[LAK ΔSCF on r²SCAN geometries] amorphous In-Ga-Zn oxide (In:Ga:Zn = 5:1:6), nearest metal to an H on metal at an O vacancy holding one H (charge +1) (remark: not checked against measurements; a learned potential made the glass; some sites include a lasting rearrangement of the glass): site-to-site variation (1σ) in the In 3d core-level shift across the 7 sites where the atom in question is In = 0.13 eV, site-to-site variation (1σ) in the Zn 2p core-level shift across the 8 sites where the atom in question is Zn = 0.12 eV